Calculated properties

| Compound | Symmetry | Case | Method | Remark | Result |
|---|---|---|---|---|---|
| O-precovered Ru(0001) (0.25 ML, hcp sites, 2×2) | - | Cl atom (in ClHSi; bonded to Si, and to Ru of the surface) of reacted SiH3Cl (split into ClHSi (on O and Ru) and 2 × H (on Ru)), adsorption density 0.99 nm⁻² | RPBE ΔSCF on r2SCAN+rVV10 geometries | its lab check passed, but had no case like this; other products may be lower | binding energy E_b of the chlorine 2p3/2 level with respect to the Fermi energy after calibration to one experimental line 198.98 eV |
| NiAl | Pm-3m | interstitial S, most stable site, S taken from H2S with release of H2 | RPBE on rescaled r2SCAN geometries | not checked against measurements | energy of solution ΔE_sol (ZPE not included) 4.13 eV; ΔE_sol (with r2SCAN ZPE correction) 4.07 eV |
| the reaction SiClN(C(CH3)(NCH3))(CH3)* → Me-amd* + SiCl* on Ni/Si-terminated NiSi(111) | - | Me-amd: N,N'-dimethylacetamidinate | optB88-vdW//rev-vdW-DF2 | not checked against measurements | reaction energy for separately adsorbed reactants and products -0.71 eV |
| Ga1 N1 | P63mc, no. 186 | Ni replacing Ga at a screw-type threading dislocation with a c-type Burgers vector, b = [0001], line direction [0001], lowest-energy core found, one defect every 10.4 Å along the line | r²SCAN | - | d_NN(Ni), bulk, q = 0 1.94 Å; Löwdin partial charge of Ni in the bulk for the 0 charge state 1.37 e; m_Hirshfeld(Ni) in the bulk, q = 0 1.85 μ_B; relaxation volume in the bulk, charge state 0 -0.6 Å^3 |
| splitting of surface-bound C6H6 into surface-bound cyclo[CCHCHCHCHCH] and one H adatom on the (111) face of molybdenum | - | - | r2SCAN+rVV10//rev-vdW-DF2 | the same calculation in rev-vdW-DF2 missed its lab check | activation energy from the adsorbed reactant 1.14 eV; transition-state level on the energy profile, with the gas-phase reactant as zero -1.13 eV |
| fluorinated monoclinic HfO2(001), with 7.6 bridging F per nm² | - | recoil ejection of O from the surface, 1.06 nm² slab at 0 K, O launched at 10.74 eV along the outward normal from 0.21 Å below the top atom, 2 bonds to substrate Hf, single run | r2SCAN molecular dynamics | - | force pulling the O atom back toward the surface at 4.87 fs 5.96 eV/Å; force pulling the O atom back toward the surface at 10.62 fs 6.27 eV/Å; force pulling the O atom back toward the surface at 16.82 fs 3.26 eV/Å; force pulling the O atom back toward the surface at 26.09 fs 1.67 eV/Å; force pulling the O atom back toward the surface at 37.24 fs 1.08 eV/Å; force pulling the O atom back toward the surface at 50.46 fs 0.58 eV/Å |
| the gas-phase dissociation BCl2(OPh) → BCl(OPh) + Cl | - | - | ωB97M-V//ωB97X-D3(BJ) | not checked against measurements | bond dissociation energy (BDE) at 0 K 5.24 eV |
| solid Ag(C10H10F7O2)(PEt3) (C10H10F7O2 has SMILES CC(C)(C)C(=O)C=C([O-])C(F)(F)C(F)(F)C(F)(F)F) | - | molecular crystal, space group Pbcn, 8 formula units per primitive cell | r2SCAN+rVV10//rev-vdW-DF2 | the same calculation in rev-vdW-DF2 missed its lab check on differences between like compounds; melting and decomposition are ignored; a very soft mode may overstate the entropy and pressure | log10 of the vapor pressure in Pa at 25 °C -7.8; log10 of the vapor pressure in Pa at 100 °C -2.4; log10 of the vapor pressure in Pa at 150 °C 0.2; log10 of the vapor pressure in Pa at 200 °C 2.1; subl. temp. (VP = 1 mmHg) 473 K |
| amorphous SiO2 with 4.1 OH per 100 Å² of surface | - | H2 adsorbed on a full inhibitor layer of pivalic acid (bound by tBuCOOH + OH* → C5H9O2* + H2O; 2.8 per nm²), cell footprint 1.45 nm² | transition-state theory on optB88-vdW//r2SCAN+rVV10 | r2SCAN+rVV10 missed its lab check on layers' densities and losses; one patch of a glass that a learned potential made; the slab has a lower form | Arrhenius activation energy of molecular desorption at 250 °C 0.09 eV; log10 of the rate constant for non-dissociative desorption in s⁻¹ at 150 °C 11.6; log10 of the rate constant for non-dissociative desorption in s⁻¹ at 250 °C 11.8; log10 of the rate constant for non-dissociative desorption in s⁻¹ at 350 °C 11.9; log10 of the rate constant for non-dissociative desorption in s⁻¹ at 450 °C 12.0 |
| aqueous-phase scission of the germanium–silicon bond in Ge(SiH3)(OH)2-SiH3 (a molecular model for SiGe) by the F⁻ ion | - | plus 3 explicit H2O, etchant conc. 1 M, proceeding associatively | r2SCAN-D4/SMD//B3LYP-D4 | this method missed its lab check; ωB97M-V's barriers for Ge and SiGe are far above those from measured etch rates | activation free energy at 25 °C (largest rise from the reactants or any earlier minimum) 118.3 kJ/mol; log10 of the Eyring rate constant per bond (s⁻¹) at 25 °C and 1 M etchant -7.9 |
| process e⁻ + GaCl(PH3) → GaCl⁻ + PH3 (DEA, gas phase) | - | - | PBE0-D3(BJ)//ωB97X-D3(BJ) | not checked against measurements | thermochemical reaction threshold ΔE(0 K) -0.08 eV |
| 4H-SiC(0001) with bilayer-height steps and H termination away from the reaction site | - | reaction SiCl2(g) → SiCl2* (addition to dangling bonds; the Si atom bridges the two sites) at two neighbouring atoms of a step's edge (bare C and bare C), cell cross-section 2.62 nm² parallel to the surface | rev-vdW-DF2//r2SCAN+rVV10 | not checked against measurements; one of the step's bonds has already formed; other bonds change too | adsorption energy of the reactant before it reacts (negative values mean binding) -2.32 eV |
| calcium-doped tetragonal Hf0.5Zr0.5O2 (space group P42/nmc) with Ca on 6.25% of its cation sites and compensating vacancies on 3.12% of its O sites | - | film constrained in plane to the (111) net of the polar phase, biaxially strained by 0%, own lowest-energy orientation, alloy modeled by one Hf15Zr15Ca2O62 SQS | r²SCAN | not checked against measurements; the tetragonal cell is distorted, and is tetragonal only on average | shortest lattice parameter of the pseudocubic cell 5.110 Å; intermediate edge length of the pseudocubic cell 5.122 Å; longest pseudocubic axis 5.192 Å |
| formation of Mo(C2H5)I(CO)5 from Mo(CO)5 and CH3CH2I by gas-phase oxidative addition | - | - | ωB97X-D3(BJ) | a species has a lower, rearranged form | partial charge on the product's molybdenum atom (Hirshfeld scheme) 0.25 e |
| an adlayer of atomic Co on Si-terminated CoSi2(111) | - | 1.12 nm² cell | r2SCAN+rVV10//rev-vdW-DF2 | not checked against measurements; lies above a mixture of thinner and denser layers in rev-vdW-DF2 | average formation energy per adsorbed species at 10.8 per square nanometre, referred to solid cobalt 0.36 eV |
| Ga2O3 in the amorphous state | - | Ga atom (bonded to 4 O; 3.24 Å from the defect) at interstitial H (charge -1; as H on metal; nearest metals Ga at 1.5 Å, Ga at 2.9 Å, Ga at 2.9 Å, Ga at 3.0 Å and Ga at 3.0 Å) | HSE06 on r2SCAN geometries | such values missed their lab check; a learned potential made the glass; usually not the lowest form at this charge; includes a lasting rearrangement of the glass | ⁷¹Ga C_Q 26.6 MHz |
| Al(C2H5)Cl2(a) → Al(C2H5)Cl(a) + Cl(a) on the Al-terminated (100) face of RuAl | - | - | RPBE//rev-vdW-DF2 | this method puts whole depositions too far uphill | reaction energy for separately adsorbed reactants and products 0.31 eV |
| gaseous SeOF | - | name: fluorooxoselenium | PBE0-D3(BJ)//ωB97X-D3(BJ) | this method's mean absolute error is over its lab check's limit | EA_adiab 1.66 eV |
| H interstitial in amorphous In-Zn-O (In:Zn = 1:3) | - | sample #6 (153 atoms), Fermi level at the CBM, relative to ½H2 | HSE | a learned potential made the glass; the activation energy is too high, to judge by measurements | sum of the lowest formation energy and the long-range migration barrier, charge +1 0.07 eV |
| polar o-Hf0.5Zr0.5O2 with 6.25% of the cations replaced by Sr and 3.12% of the O sites left vacant as compensation | - | σ = 0, Hf15Zr15Sr2O62 SQS (one configuration), monodomain, direction 1 = longest axis, direction 3 = +P defined from the fluorite structure | LDA | not checked against measurements | stiffness tensor element c44 85 GPa; stiffness tensor element c55 80 GPa; stiffness tensor element c66 108 GPa |
| CH3(ads) on HfSi(210) (Si-term., b < c < a) | - | - | detailed balance with unit sticking on rev-vdW-DF2 | this method missed its lab check on binding energies | log10 of the desorption rate constant in s⁻¹ at 200 °C -3.1; log10 of the desorption rate constant in s⁻¹ at 300 °C 0.3; log10 of the desorption rate constant in s⁻¹ at 400 °C 2.7 |
| clean a-InGaZnO4 slab | - | surface Zn atom (bonded to 3 O, and to C and Zn of the adsorbate; 1.5 Å below the adsorbate-free surface's top heavy atom) beside intact adsorbed ZnMe2, adsorption density 0.86 nm⁻² | r2SCAN+rVV10 | one small patch, and a learned potential made the glass; at best metastable, as a reacted form is lower | min. Zn-O bond distance 1.91 Å; maximum bond distance r_max(Zn–O) 2.09 Å; length of the Zn-C bond to the adsorbed species 2.13 Å; Zn–Zn bond distance to the adsorbed species 2.66 Å |
| gas-phase reaction Al(CH3CH(CH3)O)(CH3)2 + cyclo[OSiH2OSiH2OSiH2] → Al(OSiH2OSiH2OSiH2CH3)(CH3CH(CH3)O)(CH3) | - | second reactant: a molecular model of a siloxane ring of three Si; surface modeled: silica | transition-state theory with Eckart tunneling on PW6B95-D3(BJ)//ωB97X-D3(BJ) | not checked against measurements | decadic logarithm of the reaction rate constant in cm³ per molecule per second at 100 °C in the high-pressure limit -20.3; decadic logarithm of the reaction rate constant in cm³ per molecule per second at 200 °C in the high-pressure limit -19.5; decadic logarithm of the reaction rate constant in cm³ per molecule per second at 300 °C in the high-pressure limit -19.0; decadic logarithm of the reaction rate constant in cm³ per molecule per second at 400 °C in the high-pressure limit -18.6 |
| perovskite cell of 8 SrTiO3 units with co-substitution of 1 Sr by La and 1 O by N | - | most stable configuration found, fully relaxed cell, P1 symmetry | r2SCAN+rVV10 | not checked against measurements | largest deviation of O from its ideal lattice site 0.25 Å; largest deviation of N from its ideal lattice site 0.10 Å |